Simulation summary

compound & space group & case & method & remark & result & expt. \\
\hline
Cu$_2$In & I4/mmm & - & r2SCAN+SOC & - & E$_f$ 0.03 eV/atom & Cu2In (η, P63/mmc): formation enthalpy = -24 kJ/mol, or -0.0829 eV/atom \\
CdGaSn$_2$ & P4/mmm & - & GGA-PBEsol & - & E$_f$ 0.04 eV/atom & - \\
Ga$_4$N$_3$P & P3m1 & - & r2SCAN meta-GGA & - & frequency of the lowest Γ-point optical mode (negative values denote imaginary frequencies) 76.56 cm-1 & - \\
MgZnS$_2$ & P3m1 & ε_[1$\bar{1}$00] = +1%, uniaxial & GGA-PBEsol & - & calculated minimum direct band gap 2.342 eV & - \\
Sc$_5$InN$_6$ & Pmmm & - & HSE06 hybrid DFT & - & calculated band gap 1.49 eV & - \\
Tl$_4$SbPBi$_2$ & I$\bar{4}$ & - & HSE06 hybrid DFT & - & average volume per atom 36.1 A^3/atom & - \\
Hf$_3$Se$_4$Te$_2$ & C2/m & (100) in-plane biaxial strain of -3% & r2SCAN+D3(BJ) & - & maximum distance from Se to its first-shell neighbors 2.675 angstrom; strain component in the direction normal to (100) 3.319 % & - \\
Gd$_3$CuAg$_2$O$_6$ & C2/m & - & HSE06 hybrid DFT & - & electron band mass 0.60 m_0 & - \\
Zr$_3$NbPd$_4$Ga$_4$ & Cm & - & GGA-PBEsol & - & polycrystalline longitudinal elastic wave velocity v$_l$ 4.816 km/s; S-wave velocity of the polycrystalline material 2.203 km/s; Debye temperature derived from elastic moduli 291.7 K & - \\
MgHfO3 & R3c & on the lattice of MgTiO3 & HSE06 hybrid DFT & - & calculated minimum direct band gap 7.352 eV & - \\
Al2In & C2/m & - & PET-OMat-S (machine-learned potential) & without LO-TO splitting & highest optical phonon frequency at Γ 259 cm-1 & - \\
CaZrIr$_2$ & P4/mmm & (001) in-plane biaxial strain of -4.5% & HSE06 hybrid DFT & without LO-TO splitting & highest optical phonon frequency at Γ 259 cm-1 & - \\
Rb$_4$SeTe & R$\bar{3}$m & (11$\bar{2}$0) in-plane biaxial strain of -1.2% & HSE06 hybrid DFT & - & average volume per atom 47.3 A^3/atom & - \\
CuIn3Sb2Te2 & P-4m2 & -3% uniaxial strain along [100] & r2SCAN meta-GGA & - & lattice constant c 12.90 angstrom; ρ$_{calc}$ 5.816 g/cm^3; nearest-neighbor distance averaged over all atoms 2.726 angstrom; minimum first-shell coordination distance d$_{min}$ of Cu 2.593 angstrom; maximum distance from Cu to its first-shell neighbors 2.615 angstrom; mean lateral strain ε$_{lat}$ 0.887 % & - \\
W$_2$RuPt & Pmmm & - & OFR2 & - & average DOS within approximately ±0.2 eV of the Fermi level 0.563 states/eV per atom; mean Fermi velocity ⟨v$_F$⟩ 5.089 10⁵ m/s & - \\
SrBi$_2$O$_4$ & C2/m & at the lattice parameters of CaBi$_2$O$_4$ & r2SCAN meta-GGA & without LO-TO splitting & highest optical phonon frequency at Γ 509 cm-1 & - \\